Computed values

Aurivillius-phase SrBi$_2$Ta$_2$O$_9$ (space group Cmc2$_1$), Pt$_{Ta}$ by DFT-HSE06 -> closest platinum–oxygen distance, charge state 0 1.89 Å, Pt dopant offset from the lattice site at q = 0 0.10 Å, closest platinum–oxygen distance, charge state -1 1.98 Å, Pt dopant offset from the lattice site at q = -1 0.10 Å, closest platinum–oxygen distance, charge state -3 2.00 Å, Pt dopant offset from the lattice site at q = -3 0.05 Å